Computed values

* Fe3Mn13 in No. 38, -1.2% (100) biaxial strain: DFT (r2SCAN) (remark: doubtful: it relaxed to a cell whose proportions differ from the given one's by over 8%) computed energy gap 0.00 eV